Calculated properties

When Er2HfS5 (space group Pbam, orthorhombic) is calculated with HSE06 (remark: 4f levels left out), the calculated bandgap is 1.10 eV.
When In6Se2S5 (space group P-1, triclinic) is calculated with r2SCAN, the calculated bandgap is 0.00 eV.
When Mg4Ni6Ge2O12(AsO4) (space group Cm) is calculated with r2SCAN, the ΔH_f is -1.83 eV atom⁻¹.
When Cs4TeCl2 (space group Cmmm, orthorhombic) is calculated with r²SCAN+rVV10, the net magnetization is 0.00 Bohr magnetons per atom.